First-principles data

We ran r2SCAN+D3(BJ) on rhombohedral SeS₂ in R3̄m and found that its cell parameter a is 3.533 angstrom, its unit cell dimension c is 17.73 angstrom, its mass density is 3.719 g/cm^3, its mean NN distance is 2.511 angstrom and its minimum Se–neighbor distance d_min is 2.511 angstrom.
We ran r²SCAN on rhombohedral bismuth titanium fluoride (BiTiF₆) in R3̄ (uniaxial [0001] strain of +1.5%) (remark: doubtful) and found that its cell parameter a is 5.292 angstrom and its unit cell dimension c is 15.24 angstrom.
We ran r²SCAN on triclinic Ga₃In₃N₃PAs₂ in P1 (under 1.5 GPa) and found that its cell parameter a is 6.222 angstrom, its b-axis length is 6.385 angstrom, its unit cell dimension c is 6.388 angstrom, its mass density is 5.864 g/cm^3, its mean NN distance is 2.160 angstrom and its minimum distance from N to its nearest neighbors is 1.944 angstrom.
When orthorhombic Mn₅Fe intermetallic in Amm2 is calculated with r²SCAN, the cell parameter a is 3.946 angstrom, the b-axis length is 2.449 angstrom, the unit cell dimension c is 12.80 angstrom, the mass density is 8.878 g/cm^3 and the mean NN distance is 2.424 angstrom.
When rhombohedral hafnium zirconium nitride (Hf₂Zr₂N₃) in R3m (uniaxial [0001] strain of +1.6%) is calculated with r²SCAN, the cell parameter a is 3.195 angstrom, the unit cell dimension c is 32.34 angstrom, the mass density is 10.13 g/cm^3, the mean NN distance is 2.264 angstrom, the minimum distance from N to its nearest neighbors is 2.225 angstrom and the longest N bond length in the first coordination shell is 2.310 angstrom.
When rhombohedral rubidium lithium vanadium oxide (RbLi₆VO₆) in R3̄m is calculated with PBE+U, the cell parameter a is 8.175 angstrom and the unit cell dimension c is 7.187 angstrom.
When tetragonal La₂CuAu₃Sn₄ intermetallic in P4̄m2 is calculated with r²SCAN, the cell parameter a is 4.593 angstrom, the unit cell dimension c is 11.31 angstrom, the mass density is 9.796 g/cm^3 and the mean NN distance is 2.852 angstrom.
When MgCrSi4O10 in P4/ncc is calculated with GGA-PBEsol, the cell parameter a is 7.224 angstrom, the unit cell dimension c is 14.76 angstrom, the mass density is 3.006 g/cm^3 and the mean NN distance is 1.671 angstrom.
When hexagonal RuAl₃ intermetallic in P6₃/mmc (-2% (112̄0) biaxial strain) is calculated with r²SCAN, the cell parameter a is 4.156 angstrom, the unit cell dimension c is 7.789 angstrom, the mass density is 5.107 g/cm^3, the mean NN distance is 2.479 angstrom, the minimum distance from Ru to its nearest neighbors is 2.398 angstrom and the longest Ru bond length in the first coordination shell is 2.788 angstrom.
We ran GGA-PBEsol on NiCo6Al in P4/mmm and found that its cell parameter a is 3.479 angstrom, its unit cell dimension c is 7.034 angstrom, its mass density is 8.566 g/cm^3 and its mean NN distance is 2.442 angstrom.
When monoclinic VAu₄ intermetallic in C2/m (+1% (100) biaxial strain) is calculated with r²SCAN, the cell parameter a is 9.189 angstrom, the b-axis length is 4.031 angstrom, the unit cell dimension c is 6.435 angstrom, the mass density is 16.26 g/cm^3, the mean NN distance is 2.843 angstrom and the minimum distance from V to its nearest neighbors is 2.866 angstrom.
When trigonal Pb₇Bi₂ intermetallic in P3̄1m (-0.8% (0001) biaxial strain) is calculated with r²SCAN (remark: doubtful: the k-mesh, or the interpolation on it, may be too coarse), the cell parameter a is 6.157 angstrom, the unit cell dimension c is 8.526 angstrom, the mean NN distance is 3.483 angstrom, the minimum distance from Pb to its nearest neighbors is 3.483 angstrom and the longest Pb bond length in the first coordination shell is 3.556 angstrom.